{"formula": "SrPb5Te6", "sg": "C2/m, No. 12", "case": "at 3 GPa", "xc": "r²SCAN", "lowest optical phonon at the zone centre (negative if imaginary) [cm⁻¹]": 37.13, "mean electronic relative permittivity": 17.86, "long-wavelength refractive index (mean over directions)": 4.226}
{"formula": "ScZrNiZn", "sg": "P4mm, No. 99", "xc": "HSE06", "density of states within about 0.4 eV of the Fermi level [states/eV per atom]": 0.530, "highest zone-centre vibration of the computed cell [cm⁻¹]": 254.3}
{"formula": "ScInN2", "sg": "Pmmn, No. 59", "xc": "r²SCAN", "volume [Å³ per atom]": 12}
{"formula": "ScPdCdZn", "sg": "F-43m, No. 216", "case": "at the lattice parameters of ScPdAuZn", "xc": "r²SCAN", "density of states within about 0.2 eV of the Fermi level [states/eV per atom]": 0.525, "mean Fermi velocity [10⁵ m/s]": 5.776, "Drude plasma energy (mean over directions) [eV]": 5.376, "resistivity times mean free path, ρλ (mean over directions) [10⁻¹⁶ Ω m²]": 10.57}